Crystal  Space group  System  Functional  Remark  Result
single interstitial La atom in a-In2O3  -  charge +3, Fermi level at mid-gap, mean over cells' lowest sites  PBEsol on r2SCAN geometries  not checked against measurements; a learned potential made the glass  incorporation energy with respect to bulk La -8.39 eV; insertion energy relative to an isolated La atom -13.13 eV
wurtzite GaN  P63mc  interstitial Pt, charge +1, spin 1/2, about C1 symmetry, nucleus: Ga with 4 N at 1.89 to 2.05 Å and 1 Pt at 2.48 Å, 2.48 Å from the atom with the most spin  DFT-HSE06  the isotropic part lacks core polarization  gallium-69 hyperfine parameter along the principal axis of weakest coupling -92.6 MHz; middle principal value of A(⁶⁹Ga) by magnitude -97.5 MHz; principal value of A(⁶⁹Ga) with the greatest magnitude -103 MHz
Si DB (N_3 back-bonds) with added S near the SiO2/Si3N4 interface  -  6.8 Å into the amorphous Si3N4 from interface 1  HISS  one site in one model; the glass itself may hold the carrier; a lower structure may be missing; the passivant also bonds to other atoms; the passivant doesn't stay bonded at the defect; the defect moves or rebonds away from this site; its rebonding leaves an atom further out short of a bond; the same calculation in HSE06 missed its lab check  Et − Ev (+3/+1), a-Si3N4 0.76 eV
clean InAs(110)  -  reaction AlMe3 → AlMe2* + Me* (dissociative adsorption), 1.57 nm² cell  rev-vdW-DF2//r2SCAN+rVV10  not checked against measurements  adsorption energy prior to reaction, negative for binding -0.99 eV; reaction energy ΔE, separated reactants → product -0.81 eV; reaction energy for the lowest-energy site found, from separated reactants to product -0.85 eV
a bilayer of PtSSe (S-Pt-Se from the bottom) on GaS sliding from AbbA BcA to AbbA CaB stacking  -  sites lettered from the bottom, anions in capitals, strained to a common lattice  r2SCAN+rVV10  not checked against measurements; the shear stress is rough  peak interlayer shear stress (out of AbbA BcA stacking) 419 MPa
α-cristobalite SiO2(101) with a single-silanol density of 4.9 nm⁻²  -  band of the O-H stretch of weakly hydrogen-bonded OH bonded to Si (the higher in wavenumber of 2 such; 3 modes per cell) at the reacting site before the step O-H* + Hf(OiPr)4 → O-Hf(OiPr)3* + iPrOH, 1.6 nm² cell  r2SCAN+rVV10  such values missed their lab check in r2SCAN+rVV10; rough for a hydrogen-bonded group  Morse estimate of the anharmonic vibrational wave number 3582 1/cm
splitting of COOH* into co-products CO* and OH* on the (100) face of iridium  -  -  rev-vdW-DF2  this method missed its lab check  intrinsic activation energy of the surface step, from the adsorbed reactant 0.54 eV
the gas-phase oxidative addition Ir(CH2CHCH2)(CO)3 + CH3CH2I → Ir(CH2CHCH2)(C2H5)I(CO)3  -  -  PBE0-D3(BJ)//ωB97X-D3(BJ)  the same calculation in ωB97M-V missed its lab check on transition metals' reaction enthalpies  298 K reaction enthalpy -38.4 kJ/mol
amorphous indium gallium zinc oxide with an atomic ratio of In:Ga:Zn = 10:1:1  -  O atom (bonded to 3 In and 1 Zn at 2.01 to 2.18 Å), defect-free, quenched sample 7  HSE06 on r2SCAN geometries  such values missed their lab check; a learned potential made the glass; the sign means little, as η is near 1  oxygen-17 quadrupolar coupling C_Q -2.62 MHz
clean GaAs(110)  -  C atom (bonded to H, 2 C and Pt) of intact adsorbed Pt(MeCp)Me3, coverage 0.74 per nm²  HSE06 ΔSCF on r2SCAN+rVV10 geometries  its lab check passed, but had no case like this; partly dissociated, with a bond stretched by over 18%  C 1s core-level binding energy (CLBE, from the surface's pre-adsorption vacuum level, aligned to one measured peak) 288.96 eV
NbP  I41md  substrate-free layer, 1.75 nm thick, parallel to the (112) plane, 16 atomic layers, unlike faces with the top one Nb-terminated, 300 K, current along [11-1]  PBEsol + non-self-consistent spin-orbit coupling on rescaled r2SCAN geometries  not checked against measurements; functionals differ widely on its moments  G_ball/W 2.42 G₀/nm; conductance per unit cross-section in the ballistic limit 0.108 ×10¹⁵ S/m²; Sharvin conductance per unit area relative to the bulk value 3.06; fraction of bulk conductivity at the same constant scattering time 1.78
monoclinic O2Zr  -  substitutional yttrium on the zirconium site adjacent to hydrogen at an interstitial site (Y_Zr–H_i), charge +1, spin 1/2, about C1 symmetry, nucleus: Zr with 7 O at 2.06 to 2.31 Å, 2.13 Å from the atom with the most spin  DD-PBE0 on HSE06 geometries  a lower, rearranged state exists; the isotropic part lacks core polarization  ⁹¹Zr dipolar hyperfine term T (A∥ = a_iso + 2T) 0.34 MHz
gaseous AlFI2  -  name: fluorodiiodoaluminium  binary-encounter-Bethe (BEB) theory on Hartree-Fock orbitals with an ωB97M-V threshold  this method missed its lab check  maximum total ionisation cross section by electron impact 13.0 Å²
4H-SiC (space group P6₃mc) in which Cd replaces 6.25% of the C atoms (3.0×10²¹ cm⁻³)  -  periodic array of neutral dopants, site beside 4 Si (hexagonal), at the undoped r2SCAN lattice, site symmetry 3m  DFT-r2SCAN  not checked against measurements; the structure may be peculiar to so small a cell; another form is close in energy, and other methods may prefer it  mean bond distance between the cadmium atom and its first neighbours 2.331 angstrom; d_min(Cd–NN) 2.275 angstrom; longest bond length around Cd 2.349 angstrom; Cd off-center displacement 0.04 angstrom; average nearest-neighbor distance of the replaced atom in the undoped crystal 1.886 angstrom; average linear lattice strain if the cell were allowed to relax 1.962 %
bare β-Si3N4 (0001) surface  -  surface N atom (bonded to 2 Si, and to C of the adsorbate; 0.3 Å below the adsorbate-free surface's top heavy atom) beside intact adsorbed C2H4, coverage 0.67 per nm²  r2SCAN ΔSCF on r2SCAN+rVV10 geometries  its lab check passed, but had no case like this; the surface is metastable, as it has a lower form  N 1s core-level binding energy (CLBE, from the surface's pre-adsorption vacuum level, aligned to one measured peak) 404.03 eV; ΔEB(N 1s) relative to the substrate line 1.39 eV; N 1s initial-state shift vs. the substrate line 1.38 eV; relaxation contribution to the N 1s chemical shift with respect to the substrate peak 0.01 eV
cubic BN  -  substitutional carbon on the nitrogen site adjacent to substitutional magnesium on the boron site (CN–MgB), in its lowest form at each charge  DD-r2SCAN  not checked against measurements  relaxation volume ΔV_rel of the -1 charge state, Fermi energy at the valence band edge 11.7 Å³; ΔV_rel (q = -1, EF = EC) 11.1 Å³; strain derivative of the defect formation energy, dE_f/dε, for biaxial tension in the (001) plane, q = -1, EF at the VBM -469 meV/%; strain derivative of the defect formation energy for uniaxial stress along [110] (tensile strain positive), charge state -1, EF at the VBM, minimum over defect orientations -263 meV/%; upper limit over orientations of the formation energy vs. tensile strain slope, uniaxial stress along [110], charge -1, Fermi energy at the valence band edge -211 meV/%
2H-AlN  -  substitutional osmium on the aluminum site (OsAl), net spin 2 μB at charge -1 and 3 μB at charge -2  DFT-HSE06  -  ΔQ (-1/-2) 9.17 amu^½ Å; maximum atomic displacement between charge states -1 and -2 0.61 angstrom
amorphous phase of Hf2Si2O5N2  -  reaction Hf-O + HBr → Hf-Br + H-O of one molecule with one Hf-O bond, at one 2.27 Å bond picked as typical, with the attacked Hf bonded to 5 O and 2 N, and the leaving O to 3 Hf at angles of 101° and 106° to the bond  PBE0-D3(BJ) on r2SCAN+rVV10 geometries  a learned potential made the glass  calculated HOMO–LUMO gap at Γ of the initial molecule-free cell 5.32 eV
amorphous indium gallium zinc oxide with an atomic ratio of In:Ga:Zn = 2:1:2  -  nearest metal to an H on metal at an O vacancy holding one H (charge -1; with two electrons trapped on metals)  HSE06 ΔSCF on r2SCAN geometries  not checked against measurements; a learned potential made the glass; without the cell's charged background, about 0.2 eV higher per unit of positive charge; some sites may ionize in a larger cell; most sites are probably less stable than at charge +1  mean Zn 2p core-level binding-energy shift over 7 Zn sites (relative to the Zn mean in the defect-free film) 0.19 eV; minimum Zn 2p core-level binding-energy shift over 7 Zn sites (relative to the Zn mean in the defect-free film) -0.03 eV; ΔBE(Zn 2p) relative to the Zn mean in the defect-free film (max of 7 Zn sites) 0.54 eV
ordered Hf0.5Zr0.5O2  Pc  substitutional aluminum on the hafnium site adjacent to substitutional silicon on the hafnium site (AlHf–SiHf), polar orthorhombic phase, Hf and Zr in alternate (001) planes, charge 0, spin 1/2, about C1 symmetry, nucleus: Si with 4 O at 1.67 to 1.70 Å, part of the defect, 2.86 Å from the atom with the most spin  DFT-HSE06  a lower, rearranged state exists; the isotropic part lacks core polarization  Si-29 contact hyperfine constant 1.35 MHz; silicon-29 dipolar hyperfine coupling constant (A∥ − A_iso)/2 -0.42 MHz
a single C adatom on Au(111)  -  -  DFT-PBEsol  not checked against measurements  E_ads (vs. isolated atom, negative = bound) -5.103 eV
bare (100)-oriented germanium surface with asymmetric dimers in a primitive (2×2) pattern  -  N atom (in C2H6N; bonded to 2 C, and to Ge of the surface) of the adsorbed product of the step SiH(NMe2)3 → SiH(NMe2)2* + NMe2*, coverage 0.78 per nm²  r2SCAN ΔSCF on r2SCAN+rVV10 geometries  its lab check passed, but had no case like this; the product may have lower forms  N 1s core-level binding energy (CLBE, from the surface's pre-adsorption vacuum level, aligned to one measured peak) 402.47 eV
gaseous MgCpCl  -  name: chloro(cyclopentadienyl)magnesium  binary-encounter-Bethe (BEB) theory on G0W0 levels//ωB97X-D3(BJ)  not checked against measurements  E(σ_max) for electron-impact ionization 68 eV
short-circuited W(110)/Hf0.5Zr0.5O2(001)/W(110) capacitor with a polar Pca2_1 film  -  8 cation planes thick, ordered alloy, bcc W strained to fit the film, abrupt single-domain model, polarization counted from cubic fluorite, with V in place of all the outermost cations and 1/2 O added for each outermost cation at its top interface, polarized toward the top interface  spin-polarized r2SCAN+rVV10 on geometries relaxed without spin  the same calculation in HSE06 missed its lab check; sensitive to spin  Schottky barrier for electrons ΦBn (P away from the contact) 1.61 eV; electron barrier Φe at the interface with positive bound polarization charge 2.90 eV; hole injection barrier at the electrode from which the polarization points away 3.02 eV; p-type Schottky barrier with polarisation pointing towards the interface 1.73 eV